Holes in K₂O₆Si₂Zn [C222₁] was studied in r²SCAN+SOC (remark: The holes are so heavy that they may hop rather than move in bands, which the calculation assumes), where its thermopower at 600 K for a doping level of 1e+18 cm⁻³ equals 818 μV K⁻¹, its thermopower at 600 K for a doping level of 1e+19 cm⁻³ equals 619 μV K⁻¹, its thermopower at 600 K for a doping level of 1e+20 cm⁻³ equals 421 μV K⁻¹ and its thermopower at 600 K for a doping level of 1e+21 cm⁻³ equals 225 μV K⁻¹.

thortveitite-type O₇Sc₂Si₂ was studied in r²SCAN, where its optical dielectric constant equals 3.33, its ionic part of the relative permittivity equals 6.44, its refractive index n equals 1.83, its birefringence Δn equals 0.077, its optical reflectivity at photon energies below E_g equals 0.085 and its electronic dipole polarizability equals 13.2 Å³ per formula unit. Experimentally, it has a refractive index of 1.785 (at 589 nm, middle principal value).

ScTe [P6₃/mmc] (at 300 K) was studied in r²SCAN, where its upper cut-off frequency enclosing 50% of the integrated spectral thermal conductivity κ(ω) equals 52 cm⁻¹ and its upper cut-off frequency enclosing 90% of the integrated spectral thermal conductivity κ(ω) equals 102 cm⁻¹.

Within r²SCAN, Sr4Al6O12S [I-43m] (at 300 K) is found to have a lattice thermal conductivity κ_L of 1.9 W/m·K, an isotopically pure lattice thermal conductivity of 1.9 W/m·K, a lattice thermal conductivity κ_L for 100 nm grains of 1.6 W/m·K, a lattice thermal diffusivity of 1.1 mm²/s, a constant-volume heat capacity of 1.72 MJ/(m³ K) and a heat-capacity-weighted anharmonic phonon linewidth as a percentage of frequency of 3.9.